DFT results

- bare Ru(0001), surface Ru atom (bonded to 9 Ru, and to C of the adsorbate; level with the adsorbate-free surface's top heavy atom) beside the adsorbed product of the step ZnEt2 → ZnEt* + Et*, coverage 0.99 per nm²: RPBE ΔSCF on r²SCAN+rVV10 geometries (remark: its lab check passed, but had no case like this; the product may have lower forms) EB(Ru 3d5/2) (EF = 0, calibrated to one experimental line) 279.78 eV, ΔEB(Ru 3d5/2) relative to the substrate line -0.21 eV